Simulation summary

Crystal & Case & Functional & Remark & Result \\
\hline
amorphous HfO2 slab with a surface OH density of 6.7 nm⁻² after a single ligand exchange between (NtBu)2(NMe2)2Mo and O-H* giving O-Mo(NtBu)2(NMe2)* and Me2NH & reaction Mo(NtBu)2(NMe2)* + H2 → MoH(NtBu)(NHtBu)(NMe2)*, simulation cell cross-section 2.39 nm² & optB88-vdW//r2SCAN+rVV10 & not checked against measurements; one patch of a glass that a learned potential made; other bonds change too; the reference surface relaxed to a lower form & activation energy from the adsorbed state 1.42 eV; ΔETS (vs. separated reactants) 1.32 eV; reaction energy to the adsorbed products, relative to the separated reactants 0.07 eV \\
bare TiN(100) & reaction Hf(OtBu)4 → C16H35HfO4* + H* (by C-H scission, with the H going to the surface's N; Hf(OtBu)4 = tetrakis(tert-butoxo)hafnium), 1.78 nm² cell & r2SCAN+rVV10 & this method missed its lab check on barriers & activation energy from the adsorbed state 1.33 eV; ΔETS (vs. separated reactants) -2.39 eV \\